DFT results

W-terminated WC(0001), bare, reaction MoCl5 → MoCl4* + Cl* at a full inhibitor layer of (dimethylamino)trimethylsilane (bound by SiMe3(NMe2) → SiC4H12N* + CH3*; 1.1 per nm²), cell footprint 0.88 nm², gas pressure set to 10 Pa by transition-state theory on r2SCAN+rVV10 (remark: not checked against measurements; an upper limit; other bonds change too; with estimated vibrations) -> common logarithm of the net per-site reaction rate in s⁻¹ at 250 °C, competition from other reactions ignored 4.1, common logarithm of the net per-site reaction rate in s⁻¹ at 400 °C, competition from other reactions ignored 4.1, common logarithm of the net per-site reaction rate in s⁻¹ at 550 °C, competition from other reactions ignored 4.0
clean TiN(100), reaction [CHO2]* + Mo(CO)6 → [CHO2]Mo(CO)5* + CO at a full inhibitor layer of HCOOH (bound by HCOOH → CHO2* + ½ H2; 5.6 per nm²), less one molecule per cell,, 1.78 nm² surface unit cell by rev-vdW-DF2//r2SCAN+rVV10 (remark: not checked against measurements; from a constrained structure, not a true saddle) -> TS energy relative to separated reactants 0.94 eV
bare Ru(0001), reaction [C4H11O3Si]* + HfCl4 → Cl* + [C4H11O3Si]HfCl3* at a full inhibitor layer of butyltrihydroxysilane (bound by Si(nBu)(OH)3 → SiC4H11O3* + ½ H2; 5.1 per nm²), less one molecule per cell,, 1.57 nm² cell, gas at 10 Pa by transition-state theory on rev-vdW-DF2//r2SCAN+rVV10 (remark: not checked against measurements; a higher saddle may lie on the way; from a constrained structure, not a true saddle; the product can fall back, so it assumes a further step that takes 1 s; the reference layer relaxed to a lower form; the top may be a constrained point on the way into the layer; with estimated vibrations) -> common logarithm of the net per-site reaction rate in s⁻¹ at 150 °C, competition from other reactions ignored -7.2, common logarithm of the net per-site reaction rate in s⁻¹ at 250 °C, competition from other reactions ignored -6.3, common logarithm of the net per-site reaction rate in s⁻¹ at 350 °C, competition from other reactions ignored -7.1
hydroxylated monoclinic ZrO2(-111), with 4.5 bridging OH per nm², carrying the product of O-H* + Mo(NtBu)2(NMe2)2 → O-Mo(NtBu)2(NMe2)* + HNMe2, reaction Mo(NtBu)2(NMe2)* + H2 → MoH(NtBu)(NHtBu)(NMe2)*, 1.33 nm² cell by optB88-vdW//r2SCAN+rVV10 (remark: not checked against measurements) -> activation barrier from the adsorbed state 1.79 eV, TS energy relative to separated reactants 1.67 eV, E(adsorbed products) − E(separated reactants) 0.33 eV
amorphous SiO2 with 4.1 OH per nm², SiH2I2 adsorbed on a full inhibitor layer of (dimethylamino)trimethylsilane (bound by SiMe3(NMe2) + H* → SiC3H9* + C2H7N; 2.8 per nm²), 1.45 nm² cell by rev-vdW-DF2//r2SCAN+rVV10 (remark: not checked against measurements; one patch of a glass that a learned potential made; the slab has a lower form) -> ΔE_ads for the molecularly adsorbed state (negative = stable) -0.39 eV
non-crystalline Si3N4 with 4.3 surface NH2 and 4.3 surface NH per square nanometer, reaction [C6H5O]* + Ru(EtCp)2 → EtCp* + [C6H5O]Ru(EtCp) (Ru(EtCp)2 = bis(ethylcyclopentadienyl)ruthenium) at a full inhibitor layer of phenol (bound by phenol → C6H5O* + H*; 1.7 per nm²), cell footprint 1.16 nm², gas pressure set to 10 Pa by transition-state theory on optB88-vdW//r2SCAN+rVV10 (remark: not checked against measurements; from a constrained structure, not a true saddle; its edge-sharing tetrahedra may be unusually reactive; one patch of a glass that a learned potential made; the slab has a lower form; with estimated vibrations) -> log10 of the forward rate constant from the adsorbed state (s⁻¹) at 250 °C -39.1
disordered RuO2 layer on Ru(0001), with 3.8 OH per nm² (a model of ruthenium's native oxide), pentakis(dimethylamido)tantalum adsorbed, 1.57 nm² cell by rev-vdW-DF2//r2SCAN+rVV10 (remark: not checked against measurements; its electronic state is in doubt; one patch of a glass that a learned potential made) -> ΔE_ads for the molecularly adsorbed state (negative = stable) -2.03 eV
clean Cu(111) surface, reaction Ru(PhEt)(Et-chd) → Ru(PhEt)* + Et-chd* (Ru(PhEt)(Et-chd) = (1-ethyl-1,4-cyclohexadiene)(ethylbenzene)ruthenium) at a full inhibitor layer of acetylacetone (enol) (bound by Hacac → C5H7O2* + ½ H2; 2.7 per nm²), cell footprint 1.48 nm², gas pressure set to 10 Pa by transition-state theory on r2SCAN+rVV10 (remark: not checked against measurements; a spectator ligand has slipped on or left its metal; an unconfirmed saddle; the inhibitors move aside, over an unknown barrier; with estimated vibrations) -> log₁₀ of the Arrhenius prefactor for the surface reaction starting from the adsorbed state, in s⁻¹, at 250 °C 15.9, log10 of the forward rate constant from the adsorbed state (s⁻¹) at 250 °C -7.4
NH2/OH/NH-terminated amorphous Si2N2O (1.7, 3.4 and 3.4 groups/nm², respectively), reaction N-H* + MoCl5 → N-MoCl4* + HCl, cell footprint 1.18 nm², gas pressure set to 10 Pa by transition-state theory on HSE06-D3(BJ)//r2SCAN+rVV10 (remark: r2SCAN+rVV10 missed its lab check on sticking probabilities; its edge-sharing tetrahedra may be unusually reactive; one patch of a glass that a learned potential made; the slab has a lower form; with estimated vibrations) -> log10 of the reactive uptake coefficient at 250 °C -0.1
unpassivated a-HfO2 slab without adsorbates, reaction HfCp(NMe2)3 → Hf(C5H5)(NMe2)2* + NMe2* (HfCp(NMe2)3 = (cyclopentadienyl)tris(dimethylamido)hafnium), 1.19 nm² surface unit cell by r2SCAN+rVV10 (remark: this method missed its lab check on barriers; crowded by its periodic images; one patch of a glass that a learned potential made) -> activation barrier from the adsorbed state 0.34 eV
bare W(110), reaction HfCp2Cl2 → Hf(C5H5)2Cl* + Cl* (HfCp2Cl2 = dichlorobis(cyclopentadienyl)hafnium) at a full inhibitor layer of butanethiol (bound by BuSH → C4H9S* + ½ H2; 6.1 per nm²), 1.48 nm² cell, gas at 10 Pa by transition-state theory on optB88-vdW//r2SCAN+rVV10 (remark: not checked against measurements; a structure isn't fully relaxed; a surface atom is drawn up, over an unknown barrier; from a constrained structure, not a true saddle; its electronic state is in doubt; with estimated vibrations) -> log10 of the forward rate constant from the adsorbed state (s⁻¹) at 250 °C -59.6
H-passivated Si(110) with a single H bonded to every outermost Si atom, reaction Ru(dmbd)(CO)3 → Ru(dmbd)(CO)2* + CO (Ru(dmbd)(CO)3 = tricarbonyl(2,3-dimethylbutadiene)ruthenium), cell footprint 1.25 nm², gas pressure set to 10 Pa by transition-state theory on r2SCAN+rVV10 (remark: this method missed its lab check on sticking probabilities) -> common logarithm of the net per-site reaction rate in s⁻¹ at 150 °C, competition from other reactions ignored -15.1, common logarithm of the net per-site reaction rate in s⁻¹ at 250 °C, competition from other reactions ignored -12.3, common logarithm of the net per-site reaction rate in s⁻¹ at 350 °C, competition from other reactions ignored -10.4, common logarithm of the net per-site reaction rate in s⁻¹ at 450 °C, competition from other reactions ignored -9.0
hydroxylated wurtzite ZnO(0001), with 5.6 bridging OH per nm², reaction Hf(NMe2)4 → Hf(NMe2)3* + NMe2* (Hf(NMe2)4 = tetrakis(dimethylamido)hafnium) at a full inhibitor layer of butanethiol (bound by BuSH + OH* → C4H9S* + H2O; 5.5 per nm²), 1.44 nm² cell by HSE06-D3(BJ)//r2SCAN+rVV10 (remark: not checked against measurements; from a constrained structure, not a true saddle; the polar slab has an unscreened field) -> TS energy relative to separated reactants 9.46 eV, activation barrier from the adsorbed state 10.02 eV, ΔE_TS = E_TS(with inhibitor) − E_TS(without inhibitor), best site on each surface 12.53 eV
bare Ta(110), (dimethylamino)trimethylsilane adsorbed, 1.23 nm² cell, gas at 10 Pa by transition-state theory on r2SCAN+rVV10 -> log10(θ) at adsorption-desorption equilibrium for the intact molecule, 250 °C, reactions ignored -3.0
bare NiSi(010), in the setting Pnma, whose b is the shortest axis, reaction [C6H5N]H* + Ru(EtCp)2 → [C6H5N]Ru(EtCp)* + EtCpH (Ru(EtCp)2 = bis(ethylcyclopentadienyl)ruthenium) at a full inhibitor layer of aniline (bound by aniline → C6H6N* + H*; 2.7 per nm²), less one molecule per cell,, 1.13 nm² cell, gas at 10 Pa by transition-state theory on rev-vdW-DF2//r2SCAN+rVV10 (remark: not checked against measurements; crowded by its periodic images; from a constrained structure, not a true saddle; the final products' energy is unknown; the slab has a lower form; with estimated vibrations) -> common logarithm of the net per-site reaction rate in s⁻¹ at 150 °C, competition from other reactions ignored -35.4, common logarithm of the net per-site reaction rate in s⁻¹ at 250 °C, competition from other reactions ignored -28.9, common logarithm of the net per-site reaction rate in s⁻¹ at 350 °C, competition from other reactions ignored -24.5
OH-covered wurtzite CoO(0001) (5.7 bridging OH/nm²) as a model for the native oxide on Co, reaction [C4H9S]* + MoCl5 → Cl* + [C4H9S]MoCl4 at a full inhibitor layer of butanethiol (bound by BuSH + OH* → C4H9S* + H2O; 5.7 per nm²), cell footprint 1.40 nm², gas pressure set to 10 Pa by transition-state theory on rev-vdW-DF2//r2SCAN+rVV10 (remark: not checked against measurements; from a constrained structure, not a true saddle; in the adsorbed product the ligand only bridges to the surface; its electronic state is in doubt; other bonds change too; the separated products may be too high; the top may be a constrained point on the way into the layer; this method nearly closes the oxide's gap; with estimated vibrations) -> common logarithm of the net per-site reaction rate in s⁻¹ at 250 °C, competition from other reactions ignored -19.8, common logarithm of the net per-site reaction rate in s⁻¹ at 400 °C, competition from other reactions ignored -15.5, common logarithm of the net per-site reaction rate in s⁻¹ at 550 °C, competition from other reactions ignored -12.8
amorphous WO3 with 4.1 OH per nm² (a model of tungsten's native oxide), reaction O-H* + MoCl5 → O-MoCl4* + HCl, 1.46 nm² cell by optB88-vdW//r2SCAN+rVV10 (remark: not checked against measurements; one patch of a glass that a learned potential made) -> overall energy change from isolated reactants to isolated products (with annealing of the surface) -0.85 eV
pristine C54-TiSi2(001), (2,4-dimethylpentadienyl)(ethylcyclopentadienyl)ruthenium adsorbed, cell footprint 1.57 nm², gas pressure set to 10 Pa by transition-state theory on r2SCAN+rVV10 (remark: not checked against measurements; the adsorbed molecule has a nearly broken bond; the slab has a lower form) -> log10(θ) at adsorption-desorption equilibrium for the intact molecule, 250 °C, reactions ignored 0.0
amorphous TiO2 surface with an OH density of 4.1 nm⁻² and chemisorbed O-Mo(PhEt)(PhEt·H)* formed when Mo(PhEt)2 reacts at O-H* with H transferred to one ethylbenzene ligand, reaction Mo(PhEt)(PhEt·H)* + H2 → Mo(PhEt·H)(H2)* + PhEt (with the co-reactant's H-H bond parted), 1.46 nm² surface unit cell by rev-vdW-DF2//r2SCAN+rVV10 (remark: not checked against measurements; one patch of a glass that a learned potential made; the precursor's own reaction is doubtful) -> reaction energy between isolated reactants and isolated products 0.95 eV
clean Co(0001) surface, reaction Ru(EtCp)2 → Ru(EtCp)* + EtCp* (Ru(EtCp)2 = bis(ethylcyclopentadienyl)ruthenium) at a full inhibitor layer of butylphosphonic acid (bound by BuPO3H2 → PC4H10O3* + ½ H2; 5.4 per nm²), less one molecule per cell,, cell footprint 1.47 nm², gas pressure set to 10 Pa by transition-state theory on r2SCAN+rVV10 (remark: not checked against measurements; a surface atom is drawn up, over an unknown barrier; from a constrained structure, not a true saddle; with estimated vibrations) -> log₁₀ of the Arrhenius prefactor for the surface reaction starting from the adsorbed state, in s⁻¹, at 250 °C 13.1, log10 of the forward rate constant from the adsorbed state (s⁻¹) at 250 °C -39.7
bare Mo(110), reaction C5H14NSi* → CH2* + C4H12NSi* at a full inhibitor layer of (dimethylamino)trimethylsilane (bound by SiMe3(NMe2) → SiC5H14N* + ½ H2; 2.0 per nm²), 1.54 nm² cell by transition-state theory on optB88-vdW//r2SCAN+rVV10 (remark: r2SCAN+rVV10 missed its lab check on layers' densities and losses; the products may lie far above their lowest places; with estimated vibrations) -> log10 of the rate constant of the reverse reaction in s⁻¹ at 250 °C 8.4
clean TiC(100), reaction HfCp(NMe2)3 → C11H22HfN3* + H* (by C-H scission; HfCp(NMe2)3 = (cyclopentadienyl)tris(dimethylamido)hafnium), cell footprint 1.21 nm², gas pressure set to 10 Pa by transition-state theory on rev-vdW-DF2//r2SCAN+rVV10 (remark: this method missed its lab check on sticking probabilities; the product can fall back, so it assumes a further step that takes 1 s; with estimated vibrations) -> common logarithm of the net per-site reaction rate in s⁻¹ at 150 °C, competition from other reactions ignored -10.1, common logarithm of the net per-site reaction rate in s⁻¹ at 250 °C, competition from other reactions ignored -12.0, common logarithm of the net per-site reaction rate in s⁻¹ at 350 °C, competition from other reactions ignored -13.2, common logarithm of the net per-site reaction rate in s⁻¹ at 450 °C, competition from other reactions ignored -14.1
amorphous MoO3 with 4.1 OH/nm² (model of the native oxide on Mo), tetrakis(dimethylamido)hafnium adsorbed on a full inhibitor layer of 3-hexyne (bound by hexyne + H* → C6H11*; 2.7 per nm²), 1.46 nm² surface unit cell by rev-vdW-DF2//r2SCAN+rVV10 (remark: not checked against measurements; one patch of a glass that a learned potential made) -> ΔE_ads for the molecularly adsorbed state (negative = stable) -0.54 eV
amorphous Ta2O5 with 4.7 OH per nm², reaction O-H* + Ru(PhEt)(Et-chd) → O-Ru(Et-chd)(PhEt·H)* (Ru(PhEt)(Et-chd) = (1-ethyl-1,4-cyclohexadiene)(ethylbenzene)ruthenium), 1.27 nm² cell, gas at 10 Pa by transition-state theory on ωB97M-V//r2SCAN+rVV10 (remark: r2SCAN+rVV10 missed its lab check on sticking probabilities; a lower path may exist; one patch of a glass that a learned potential made; the path runs on past a lower product; the product can fall back, so it assumes a further step that takes 1 s; the slab has a lower form; with estimated vibrations) -> common logarithm of the net per-site reaction rate in s⁻¹ at 150 °C, competition from other reactions ignored -8.3, common logarithm of the net per-site reaction rate in s⁻¹ at 250 °C, competition from other reactions ignored -7.5, common logarithm of the net per-site reaction rate in s⁻¹ at 350 °C, competition from other reactions ignored -8.7, common logarithm of the net per-site reaction rate in s⁻¹ at 450 °C, competition from other reactions ignored -9.8
bare c-TaN(100) (distorted), reaction Hf(NMe2)4 → C8H23HfN4* + H* (by C-H scission, on the surface's metal atoms; Hf(NMe2)4 = tetrakis(dimethylamido)hafnium) at a full inhibitor layer of ethanol (bound by EtOH → C2H5O* + ½ H2; 7.8 per nm²), cell footprint 1.54 nm², gas pressure set to 10 Pa by transition-state theory on optB88-vdW//r2SCAN+rVV10 (remark: not checked against measurements; from a constrained structure, not a true saddle; its electronic state is in doubt; the final products' energy is unknown; the ideal slab's distortion is peculiar to this cell; with estimated vibrations) -> common logarithm of the net per-site reaction rate in s⁻¹ at 150 °C, competition from other reactions ignored -59.9, common logarithm of the net per-site reaction rate in s⁻¹ at 250 °C, competition from other reactions ignored -50.2, common logarithm of the net per-site reaction rate in s⁻¹ at 350 °C, competition from other reactions ignored -43.5
clean Ge(100)-p(2×2) with buckled dimers, Si2H6 adsorbed, 1.28 nm² surface unit cell by rev-vdW-DF2//r2SCAN+rVV10 (remark: this method missed its lab check on desorption) -> ΔE_ads for the molecularly adsorbed state (negative = stable) -0.47 eV
Cu2O(100) surface bearing 5.6 bridging OH groups per nm², representing the native oxide of copper, reaction Ru(cymene)(chd) → C16H21Ru* + H* (by C-H scission, and then H2O leaves to the gas, taking the surface's OH with it; Ru(cymene)(chd) = (1,3-cyclohexadiene)(p-cymene)ruthenium), 1.43 nm² surface unit cell by r2SCAN+rVV10 (remark: not checked against measurements) -> reaction energy between isolated reactants and isolated products -0.72 eV
amorphous Al2O3 with 7.2 OH/nm², reaction O-H* + MoO2Cl2 → O-MoO2Cl* + HCl at a full inhibitor layer of pinacolborane (bound by HBpin + H* → BC6H12O2* + H2; 2.7 per nm²), less one molecule per cell,, 1.11 nm² surface unit cell by optB88-vdW//r2SCAN+rVV10 (remark: not checked against measurements; one patch of a glass that a learned potential made; the slab has a lower form) -> TS energy relative to separated reactants -0.56 eV, activation barrier from the adsorbed state 0.84 eV
pristine Si–Co–Si trilayer-terminated CoSi2(111), HfCl4 adsorbed on a full inhibitor layer of butanethiol (bound by BuSH → C4H9S* + H*; 3.6 per nm²), less one molecule per cell,, 1.10 nm² surface unit cell by optB88-vdW//r2SCAN+rVV10 (remark: not checked against measurements) -> ΔE_ads for the molecularly adsorbed state (negative = stable) -0.83 eV